First-principles data

We ran r²SCAN on Co2Ga3Zr (space group Cmcm, orthorhombic) and found that its volume is 14.6 Å³/atom.